{"compound": "clean copper (111) versus OH-terminated amorphous SiO2 (4.1 OH/nm²)", "system": "initial uptake of HfCl4 after the inhibitor 2,2,6,6-tetramethyl-3,5-heptanedione (enol) (100 Pa; a layer with a one-molecule gap in each cell wherever it stays), partial pressure of the precursor: 10 Pa", "method": "transition-state theory on optB88-vdW//r2SCAN+rVV10 (no better than guessing on published processes)", "remark": "r2SCAN+rVV10 missed its lab check on sticking probabilities; first steps on ideal surfaces, not a film's selectivity; one patch of a glass that a learned potential made; the limits are for a further step that takes 1 s or no time; the slab has a lower form; this approach missed its lab check on selectivity; uptake on Cu(111) is rough; uptake on SiO2 may be too low", "minimum log10 ratio of the uptake rate on Cu(111) to that on SiO2 at 150 °C": -4.0, "minimum log10 ratio of the uptake rate on Cu(111) to that on SiO2 at 250 °C": -6.3, "minimum log10 ratio of the uptake rate on Cu(111) to that on SiO2 at 350 °C": -10.6, "upper limit of log10 of the uptake rate on Cu(111) over that on SiO2 at 150 °C": 0.0, "upper limit of log10 of the uptake rate on Cu(111) over that on SiO2 at 250 °C": 0.0, "upper limit of log10 of the uptake rate on Cu(111) over that on SiO2 at 350 °C": 0.0}
{"compound": "non-defect In-O bond near the interface of a-In3GaZn2O8 covered by a-HfO2", "system": "2.3 Å into the amorphous In3GaZn2O8 from interface 1, total charge 0, reaction: among the atoms of In-O + HF, a step that breaks O-H and forms O-H", "method": "RPBE", "remark": "one path at one site in one model; a more direct path may be much lower; not checked against measurements", "E_TS − E_IS [eV]": 1.43, "back-reaction barrier, E_b,rev [eV]": 1.09}
{"compound": "Ge", "space_group": "Fd-3m", "system": "In_Ge at the (111) extrinsic stacking fault, q = 0, incl. its charge carrier as under heavy doping, this site minus the bulk site", "method": "HSE06 on r2SCAN geometries (VASP)", "remark": "not checked against measurements; the cell has little or no gap", "E_site at d = 1.2 Å from the fault center (cubic layer) [eV]": -0.035, "site energy ΔE in a hexagonal (ABA) stacking environment, 2.0 Å from the central plane of the planar defect [eV]": -0.058}
{"compound": "short-circuited ZrB2/wz-GaN/ZrB2 heterostructure (Zr-terminated electrodes, all layers (0001)-oriented)", "system": "8 cation layers thick, AlB2-type ZrB2 strained to match the film, single domain with abrupt interfaces, layers numbered along the polarization direction", "method": "r2SCAN+rVV10", "remark": "not checked against measurements", "DOS(E_F) of cation plane 1 [per eV per cation]": 0.074, "DOS(E_F) of cation plane 2 [per eV per cation]": 0.021, "DOS(E_F) of cation plane 3 [per eV per cation]": 0.010, "DOS(E_F) of cation plane 4 [per eV per cation]": 0.0038, "DOS(E_F) of cation plane 5 [per eV per cation]": 0.0014, "DOS(E_F) of cation plane 6 [per eV per cation]": 0.0012}
{"compound": "Si dangling-bond defect of the N_2O≡Si type near the interface of Si2N2O on Si(001)", "system": "3.4 Å into the amorphous Si2N2O from interface 2, total charge 0, reaction: Si-H + NH3 → Si-NH2 + H2", "method": "r2SCAN + harmonic transition-state theory", "remark": "one path at one site in one model; the bonds that change differ from those named; only H's modes are counted; no tunnelling; not checked against measurements", "forward H/D kinetic isotope effect at 125 °C": 5.0, "forward H/D kinetic isotope effect at 400 °C": 2.7, "reverse H/D kinetic isotope effect at 125 °C": 2.0, "reverse H/D kinetic isotope effect at 400 °C": 2.0}
{"compound": "aqueous acid attack by H3O⁺ on cluster-modeled InSb (InCl2(H2O)-SbH2) with hydrolytic In-Sb bond rupture", "system": "extra explicit H2O: 3, etchant: 1 mol/L, reaction type: hydrolysis", "method": "ωB97M-V/C-PCM//B3LYP-D4", "remark": "this method missed its lab check; includes the metal's uptake of water; the metal may hold too few waters", "ΔG_RC relative to isolated reactants (T = 25 °C) [kJ/mol]": 44.0, "Gibbs energy of the first transition state relative to the separated reactants (2 H transfers, 25 °C) [kJ/mol]": 125.2, "Gibbs free energy of the intermediate (bond intact, no new ligand other than water on the metal) relative to the separated reactants at 25 °C [kJ/mol]": 53.5, "product-complex free energy at 25 °C, referenced to the free reactants [kJ/mol]": 46.1}
{"compound": "amorphous indium gallium oxide with an atomic In:Ga ratio of 1:5", "system": "O atom (bonded to 3 Ga; 3.36 Å from the defect) at interstitial H (charge +1; as a hydroxyl; nearest metals Ga at 2.4 Å, Ga at 2.6 Å, In at 2.7 Å, Ga at 2.9 Å and Ga at 3.6 Å)", "method": "DFT (r2SCAN)", "remark": "such values missed their lab check; a learned potential made the glass", "electric quadrupole coupling constant C_Q of the O-17 nucleus [MHz]": 4.80, "EFG asymmetry parameter η": 0.77}
{"compound": "NaCl-type Al0.75Sc0.25N with hafnium substituting for 8.33% of the cations and carbon for 8.33% of the anions", "system": "fully relaxed, single Al32Sc12Hf4C4N44 SQS", "method": "HSE06 on r2SCAN+rVV10 geometries", "remark": "not checked against measurements", "valence-band maximum relative to that of the wurtzite phase, aligned at the anions [eV]": 0.53, "conduction band minimum relative to that of the wurtzite phase, anion-aligned [eV]": -0.98}
{"compound": "reaction Rh(hfac)* + O* → Rh* + CF3C(O)2CHC(CF3)O* on Rh(211)", "system": "hfac: hexafluoroacetylacetonate", "method": "r2SCAN+rVV10//rev-vdW-DF2", "remark": "the same calculation in rev-vdW-DF2 missed its lab check; the slab's lower magnetic state isn't used", "reaction barrier referenced to the separately adsorbed reactants [eV]": 1.59}
{"compound": "CaF2(111)", "system": "reaction Ca(hfac)* + F* + Hhfac(g) → Ca(hfac)2* + HF(g) at a top Ca atom (originally bonded to 7 F), 1.52 nm² cell", "method": "RPBE//r2SCAN+rVV10", "remark": "not checked against measurements", "reaction energy of ligand uptake [eV]": 1.12}
{"compound": "gas-phase reaction MoO2F2 + SiH3N(CH3)2 → MoO2(N(CH3)2)F + SiH3F", "method": "transition-state theory with Eckart tunneling on PW6B95-D3(BJ)//ωB97X-D3(BJ)", "remark": "not checked against measurements; overstated, as the saddle lies below the reactants", "log₁₀ of the rate coefficient in cm³ molecule⁻¹ s⁻¹ at 100 °C in the high-pressure limit": -12.5, "log₁₀ of the rate coefficient in cm³ molecule⁻¹ s⁻¹ at 200 °C in the high-pressure limit": -13.3, "log₁₀ of the rate coefficient in cm³ molecule⁻¹ s⁻¹ at 300 °C in the high-pressure limit": -13.7, "log₁₀ of the rate coefficient in cm³ molecule⁻¹ s⁻¹ at 400 °C in the high-pressure limit": -14.0}
{"compound": "the gas-phase dissociative ionization e⁻ + BH3(OMe2) → BH2(OMe2) + H⁺ + 2 e⁻", "method": "CCSD(T)//ωB97X-D3(BJ)", "remark": "not checked against measurements", "thermodynamic threshold (T = 0 K) [eV]": 17.95}